Computed values

1. tetragonal LaCoSi₃ (I4mm, tetragonal): PBEsol+DMFT at 600 K with a fixed double counting, paramagnetic paramagnet's gap by DMFT 0.0 eV, mass enhancement by DMFT 1.11, electronic heat capacity coefficient γ by DMFT, per formula unit 5.0 mJ/(mol K²), instantaneous local moment by DMFT 1.341 μB, lasting local moment by DMFT 0.06 μB
2. orthorhombic Sc₂Ti₃Si₄ (Pnma, orthorhombic), double counting: fixed, bands: r2scan, kelvin: 600: r2SCAN+DMFT at 600 K with a fixed double counting, paramagnetic paramagnet's gap by DMFT 0.0 eV, mass enhancement by DMFT 1.10, electronic heat capacity coefficient γ by DMFT, per formula unit 20.0 mJ/(mol K²), paramagnet's largest lasting local moment along one axis by DMFT 0.20 μB, largest instantaneous local moment along one axis by DMFT 1.63 μB